DFT results

crystal; system; method; remark; isotropic ¹¹⁹Sn hyperfine coupling constant A_iso [MHz]; ¹¹⁹Sn dipolar hyperfine coupling T (A∥ = a_iso + 2T) [MHz]
rutile SnO2; pair made of tin-site indium and tin-site indium (In_Sn–In_Sn), charge 0, spin 1, about Cs symmetry, nucleus: Sn with 6 O at 2.01 to 2.13 Å, 2.13 Å from the atom with the most spin; r2SCAN on HSE06 geometries; the isotropic part lacks core polarization; 79.9; 3.15